## AgCuHgSiS4 in I-4, chlorine-on-sulfur substitution, 1 in 16
PET-OMat-S+D3(BJ) (machine-learned potential) results
substitution energy: 0.15 eV

## BaAuAgGe2 in I-4m2
SCAN+rVV10 results
density of states within about 0.4 eV of the Fermi energy: 0.359 states/eV per atom

## ordered AgTe0.5SSe0.5 in Cc, polonium-on-tellurium substitution, 1 in 8
PET-MAD-S 1.6 (machine-learned potential) results
substitution energy: -0.02 eV

## Cs2CrF6, film, in (110) orientation,, about 13 Å thick, with H for the outermost F
PBEsol results
magnetization M: 0.22 μB per atom

## YCuO3 in Pbcm, (010) slab, 18.2 Å film
r2SCAN results
specific surface energy: 1.21 J/m²

## C15b-type YbCu4In, neutral vacancy on the ytterbium sublattice, 24-atom cell
HSE06 results
remark: doubtful
density of states within about 0.4 eV of the Fermi energy: 0.391 states/eV per atom

## MgIn2 in I4/mmm
PBEsol results
density of states within about 0.4 eV of the Fermi energy: 0.433 states/eV per atom

## LiBa2AlS4 in P21/m
HSE06 results
ΔH_f: -1.90 eV/atom